Calculated properties

We ran HSE06 hybrid DFT on a two-dimensional structure of monoclinic PtSn2ZrSe8 in C2 (2 ML) and found that its electron band mass is 0.81 m_0.

We ran DFT (PBEsol) on a neutral Mn vacancy (V_Mn) in tetragonal Co2MnSi in P4/mmm (32-atom host supercell) (remark: doubtful: the average over energy may be far from the value at the Fermi level itself, and can even change the other way) and found that its spin polarization P close to the Fermi level is 55.30 %.

We ran PBEsol+DMFT on a neutral Sc-on-Ga antisite (Sc_Ga) in cubic GaNiCoSc in F-43m (32-atom host supercell) and found that its maximum PM-phase persistent d-shell moment is 0.442 Bohr magnetons and its largest unscreened (instantaneous) d-shell local moment is 1.447 Bohr magnetons.

We ran HSE06 hybrid DFT on a neutral Pd vacancy (V_Pd) (site 1 of 5) in tetragonal Pd14CrTe in P4/mmm (32-atom host supercell) and found that its DOS within ~0.4 eV of E_F is 0.604 states/eV per atom, its spin polarization P close to the Fermi level is 45.21 % and its largest on-site spin moment is 3.742 Bohr magnetons.

When the (010) surface of BaCu2Te2 in Pnma (6.6 Å film) is calculated with r2SCAN meta-GGA, the ionization potential (IP) is 3.82 eV.

When Mn at the Mg position (Mn_Mg) in tetragonal FeMg2O4 in I41/amd (1 out of 8) is calculated with DFT (PBEsol), the DOS within ~0.4 eV of E_F is 0.305 states/eV per atom, the spin polarization P close to the Fermi level is 98.89 %, the net spin magnetic moment per cell is 21 Bohr magnetons and the largest on-site spin moment is 3.469 Bohr magnetons.

We ran r²SCAN+D3(BJ) on a two-dimensional structure of trigonal TiHf2Se6 in P-31m (4 ML) and found that its ionization potential (IP) is 5.69 eV.

We ran HLE16 on a neutral Br-on-Ni antisite in FrNiBr3 in P63/mmc (30-atom cell) and found that its net spin magnetic moment per cell is 13 Bohr magnetons and its largest on-site spin moment is 1.284 Bohr magnetons.